NbCr2 [P6_3/mmc] by DFT-PBEsol -> mean density of states in a window of roughly ±0.4 eV centred on E_F 1.080 states/eV per atom
Zr10Al6O [P-31m], -3.6% biaxial strain in the (11-20) plane, other dimensions held by DFT (r2SCAN) -> mean density of states in a window of roughly ±0.4 eV centred on E_F 0.730 states/eV per atom
WSiO4 [Pnc2] by DFT-PBE -> mean density of states in a window of roughly ±0.4 eV centred on E_F 0.367 states/eV per atom
Hf8C3N3 [C2/m], C2/m order with 67% unlike pairs by MS2 -> mean density of states in a window of roughly ±0.4 eV centred on E_F 0.441 states/eV per atom